Compound; Case; Method; Remark; IR intensity per cell with the field normal to the surface [km/mol]
α-cristobalite SiO2(101) surface with 4.9 single silanol groups per nm²; "band of the symmetric C-H stretch of CH2 bonded to C and O (the higher in wavenumber of 2 such; one mode per cell) at the reacting site after the step O-HfCl3* + glycol → O-HfCl2(OCH2CH2OH)* + HCl (earlier: HfCl4 binds at O-H and loses Cl as HCl), lateral cell size 1.6 nm²"; rev-vdW-DF2; "not checked against measurements; the product may have lower forms"; 7.8